Simulation summary

We ran PBE+D3(BJ) on trigonal PtSSe in P3m1 (P3m1 order with 60% unlike pairs) and found that its lattice constant a is 3.675 Å, its lattice constant c is 23.62 Å, its density is 9.197 g/cm³ and its mean distance to the nearest neighbour is 2.454 Å.